Calculated properties

Task: estimate the PBEsol ΔSCF on r2SCAN+rVV10 geometries result for a Cl atom (bonded to Al; one of 3 alike) of intact adsorbed AlCl3 on Si(100)-(2×1), with one OH and one H on each dimer, and every OH on the same side of the row (coverage 0.85 per nm²) (remark: not checked against measurements).
Answer: EB(Cl 2p3/2) − EB(Cl 2p3/2, Cl bonded to Al in AlCl3 gas) -2.97 eV

Q: What does rev-vdW-DF2 give for CH3C(CH3)N on the mixed nitrogen/titanium-terminated TiN (100) surface (remark: this method missed its lab check)?
A: The E_form (ref. CH4(g), NH3(g), H2(g)) is 2.55 eV.

Task: estimate the rev-vdW-DF2 result for acetone adsorbed on bare W(110) (non-dissociative adsorption, θ = 0.88 nm⁻²).
Answer: shortest C(adsorbate)-W(surface) bond length 2.19 Å

Task: estimate the DD-PBE0 on HSE06 geometries result for an Ir-on-Si substitution (Ir_Si) in low quartz (SiO2) (charge -3, spin 1, about C1 symmetry, nucleus: Si with 3 O at 1.66 to 1.68 Å and 1 Ir at 2.23 Å, 2.23 Å from the atom with the most spin) (remark: the ground state is unsure; the isotropic part lacks core polarization).
Answer: ²⁹Si a_iso 31.4 MHz and axial spin-dipolar term b of the ²⁹Si A-tensor (A∥ = a_iso + 2b) -1.20 MHz

Task: estimate the r2SCAN with a full core hole result for an O atom (neighbours Zn at 2.08 Å (which has 4 O), In at 2.18 Å (6 O), In at 2.19 Å (5 O), In at 2.27 Å (5 O)) in InGaZnO4 in a low-density amorphous state at 4.75 g/cm³ (quenched sample no. 3, free of defects, convolved with a 1 eV broadening function, energies calibrated on the observed peak of ZnO) (remark: not checked against measurements; a learned potential made the glass).
Answer: σ_peak (O K-edge absorption, 1st of 3 peaks) 1.22 Mb, maximum cross-section σ_max of O K-edge absorption peak 2 of 3 0.67 Mb and O K-edge XAS peak height (absolute cross section, 3rd of 3 peaks) 0.69 Mb

Task: estimate the r2SCAN + Boltzmann transport with a constant mean free path result for V3B4 (Immm) (r2SCAN structure, axes a < b < c) (remark: this method missed its lab check).
Answer: weak-field ordinary Hall coefficient at 295 K with the magnetic field along the a axis -2.24 ×10⁻¹⁰ m³/C, low-field ordinary Hall constant at 295 K for a field applied along the b direction (positive if hole-like) -0.600 ×10⁻¹⁰ m³/C, 295 K low-field ordinary Hall coefficient (B along c, electrons negative, holes positive) -1.43 ×10⁻¹⁰ m³/C and orientation-averaged normal Hall coefficient at 295 K (low field, negative for n-type conduction) -1.42 ×10⁻¹⁰ m³/C

Task: estimate the DD-r2SCAN result for interstitial Rh in wurtzite GaN (P63mc) (net spin 1 μB at charge +2 and 2 μB at charge +1).
Answer: (+/2+) charge transition level above the VBM 1.56 eV and (+/2+) charge transition level below the CBM 2.13 eV

Q: What does PBE0-D3(BJ)//ωB97X-D3(BJ) give for H⁻ production by DEA to gas-phase C2H5Br with CH3CHBr as the neutral fragment (parent molecule: bromoethane) (remark: not checked against measurements)?
A: The thermochemical onset at 0 K is 3.41 eV.

Q: What does r2SCAN + Landauer transport give for the Σ31 (7-32)[11-2] symmetric tilt grain boundary in bcc Nb (remark: this method missed its lab check)?
A: The Sharvin-corrected specific resistance is 0.530 fΩ m², the mean probability of electron backscattering at the interface is 50.2 % and the areal Landauer conductance is 0.9463 ×10¹⁵ S/m².

Q: What does PBE0-D3(BJ)//ωB97X-D3(BJ) give for gaseous Mo(CO)6 (name: hexacarbonylmolybdenum)?
A: The vertical ionisation energy (VIE) is 8.68 eV and the adiabatic ionization potential is 8.42 eV.

Task: estimate the PBEsol result for anatase TiO2 with 2 In for Ti and 1 O vacancy in 24 formula units (lowest arrangement found, stress-free, space group Pmm2, the ideal anatase cell's axes a ≤ b, single domain at 0 K and fixed strain) (remark: the same calculation in r2SCAN+rVV10 missed its lab check; the cell is polar, so this may be a frozen ferroelectric's response).
Answer: ⟨εs⟩ 59.2, static dielectric constant along a 96.5, static relative permittivity along the b axis 55.5 and static dielectric tensor component εcc 25.5

Q: What does ωB97M-V//ωB97X-D3(BJ) give for the gas-phase release of a singly charged bromine cation from SiBr3I⁺ to form SiBr2I (remark: not checked against measurements)?
A: The reaction energy for dissociation at 0 K is 5.74 eV.

Q: What does PBE0-D3(BJ)//ωB97X-D3(BJ) give for the gas-phase dissociation ZnMeEt → ZnEt + CH3 (remark: not checked against measurements)?
A: The energy required to break the bond at T = 0 K is 2.97 eV.

Task: estimate the BEEF-vdW on rescaled rev-vdW-DF2 geometries result for substitutional Mn at a lattice site 0.7 Å below the stepped Mo(321) surface (remark: the same calculation in rev-vdW-DF2 missed its lab check on pure metals).
Answer: Mn-for-Mo replacement energy relative to a single Mn atom in vacuum and solid Mo -3.32 eV

Task: estimate the r2SCAN-D4//ωB97X-D3(BJ) result for the gas-phase dissociative electron attachment e⁻ + 1,2,4,5-C6H2F4 → C6H2F3⁻ (SMILES Fc1[c]cc(F)c(F)c1) + F (parent molecule: 1,2,4,5-tetrafluorobenzene) (remark: not checked against measurements).
Answer: thermochemical onset at 0 K 3.24 eV

Task: estimate the TASK on r2SCAN geometries result for Sb-doped ZnO (P63mc, 1.39% of Zn sites substituted, 5.9×10²⁰ cm⁻³) (ordered doping, neutral 3m-symmetry centers, lattice parameters constrained to undoped r2SCAN values, excluding spin-orbit coupling) (remark: not checked against measurements; another form is close in energy, and other methods may prefer it).
Answer: ΔEC on doping, lowest sublevel of the split edge -1.519 eV, spectral weight of the lowest CBM-derived level 17 %, doping-induced energy shift of the second level from the bottom of the split CB edge manifold 0.200 eV and spectral weight of the second-lowest CBM-derived level 82 %

Q: What does rev-vdW-DF2 give for the formation of O* and Si* from SiO* on a NiSi(111) slab whose termination exposes both Ni and Si atoms (remark: not checked against measurements)?
A: The ΔEr (each adsorbed species calculated separately) is -0.16 eV.

Task: estimate the rev-vdW-DF2//r2SCAN+rVV10 result for O(ads) on bare In0.5Ga0.5As(110), atomic adsorption (surface coverage 0.69 /nm²) (remark: the same calculation in r2SCAN+rVV10 missed its lab check; the alloy is an ordered stand-in; a bond of the surface opens).
Answer: adsorption energy (negative if bound) -4.77 eV and binding energy relative to ½ O2 (negative = more stable than ½ O2) -1.69 eV

Q: What does r2SCAN+rVV10 give for polar o-HfO2 with 6.25% of the cations replaced by Y and 1.56% of the O sites left vacant as compensation (coherently strained (001) film, -3% biaxial, disorder represented by one Hf30Y2O63 quasirandom cell, single ferroelectric domain, 1-axis long, 3-axis parallel to the fluorite-referenced polarization) (remark: not checked against measurements; functionals disagree widely)?
A: The piezoelectric strain coefficient d33,f of a clamped thin film, normal to the film plane is -1.35 pm/V.

Q: What does ωB97X-D3(BJ) give for gaseous GaH2Et⁻ (doublet, anion of: ethyldihydridogallium)?
A: The Hirshfeld charge of the gallium atom is -0.17 e, the Hirshfeld charge q per single-atom H ligand on the central Ga is -0.22 e, the Hirshfeld charge on the ethyl group is -0.39 e, the unpaired spin population on gallium from Hirshfeld analysis is 0.79, the Hirshfeld spin on each terminal H bound directly to the central Ga is 0.05 and the Hirshfeld spin population on the ethyl ligand is 0.12.

Task: estimate the ωB97M-V//ωB97X-D3(BJ) result for the gas-phase oxidative addition WCp2 + NH3 → WH(NH2)Cp2.
Answer: Eckart transmission coefficient at 100 °C for the highest-energy transition state of the singlet path 4.5, Eckart transmission coefficient at 200 °C for the highest-energy transition state of the singlet path 2.4, Eckart transmission coefficient at 300 °C for the highest-energy transition state of the singlet path 1.8 and Eckart transmission coefficient at 400 °C for the highest-energy transition state of the singlet path 1.5

Task: estimate the r2SCAN+rVV10 result for the band of the C-Si stretch of SiH3 bonded to C (mixed with the motion of the slab's own bonds; one mode per cell) at the reacting site after the step SiH4(g) → SiH3* + H* (at two bonded surface atoms (bare Si and bare C)) on H-terminated 4H-SiC(11-20) (apart from the reaction site) (1.1 nm² surface cell) (remark: not checked against measurements; the product may have lower forms).
Answer: absolute IR intensity A per cell (E-field perpendicular to the surface) 11 km/mol

Q: What does r2SCAN+rVV10 give for a ZrO2(100) thin-film capacitor (tetragonal P42/nmc polymorph) with Ti-terminated TiN(111) electrodes at zero bias (short circuit) (8 cation planes thick, clamped to the polar phase's lattice, pseudocubic indices, fourfold axis in the plane along the polar phase's long axis, rock-salt TiN strained to fit the film, abrupt single-domain model, at the wider of its two interfaces) (remark: not checked against measurements)?
A: The interfacial O–Ti contact density (O in the film, Ti in the electrode) is 22.5 per nm², the smallest interatomic separation between film-side O and electrode-side Ti is 2.09 Å, the mean contact distance d(O_film–Ti_electrode) is 2.17 Å, the interfacial Zr–Ti contact density (Zr in the film, Ti in the electrode) is 26.3 per nm², the smallest interatomic separation between film-side Zr and electrode-side Ti is 2.86 Å and the mean contact distance d(Zr_film–Ti_electrode) is 3.35 Å.

Task: estimate the r²SCAN result for a free-standing 0.87 nm diameter [0001] nanowire of TaN (P-6m2) (16 atoms per repeat, as Ta8N8) (remark: not checked against measurements; magnetic here, unlike the bulk, perhaps spuriously).
Answer: formation energy per atom relative to the parent bulk crystal at 0 K 0.877 eV per atom and energy relative to bulk, normalised to the nominal surface area (T = 0 K) 2.84 J/m2